Within PBE, ZrTaSi2 (space group P21/m) is found to have a density of states N(E) averaged over approximately E_F ± 0.2 eV of 0.435 states/eV per atom.
Measurements on Pd (Fm-3m) find a shear modulus of 48.3 GPa, a Young's modulus of 112 GPa (fcc, 298 K), a C11 of 227.1 GPa (cubic, single crystal) and a C12 of 176.04 GPa (fcc, single crystal, 300 K, adiabatic). Within PBE, fcc Pd is found to have a density of states N(E) averaged over approximately E_F ± 0.2 eV of 2.243 states/eV per atom, an average electron speed at the Fermi level of 2.733 10⁵ m/s, a Voigt–Reuss–Hill shear modulus of 43.59 GPa, an E_Hill of 120.5 GPa, a C11 of 203.2 GPa and a C12 of 154.9 GPa.
Within optB88-vdW, InNbS4 (space group P-6m2) (+3% uniaxial strain along [11-20], other dimensions held) is found to have a density of states N(E) averaged over approximately E_F ± 0.2 eV of 1.136 states/eV per atom, an energy difference ΔE with respect to the unstrained lattice of 5.886 meV per atom and a uniaxial normal stress (compression negative) of 2.745 GPa.
Within revPBE, AlNi₆Ru (space group P4/mmm, #123) is found to have a density of states N(E) averaged over approximately E_F ± 0.2 eV of 1.031 states/eV per atom, a spin polarization near the Fermi level of -24.32 % and a max. atomic spin moment m_s of 1.241 μB.
Within PBE, BiCuH₄O₄ (space group P2/m, #10) (remark: doubtful) is found to have a density of states N(E) averaged over approximately E_F ± 0.2 eV of 0.127 states/eV per atom.
Within PBE, B2 MoW (space group Pm-3m, #221) is found to have a density of states N(E) averaged over approximately E_F ± 0.2 eV of 0.520 states/eV per atom and an average electron speed at the Fermi level of 6.244 10⁵ m/s.
As₂BIn (space group R3m, #160) was studied in LDA, where its density of states N(E) averaged over approximately E_F ± 0.2 eV equals 0.131 states/eV per atom.
Within r²SCAN, Mn3BN3 (space group P4/mmm) (on the lattice of Zn3BN3) is found to have a density of states N(E) averaged over approximately E_F ± 0.2 eV of 0.336 states/eV per atom, a spin polarization near the Fermi level of 33.02 % and a max. atomic spin moment m_s of 3.783 μB.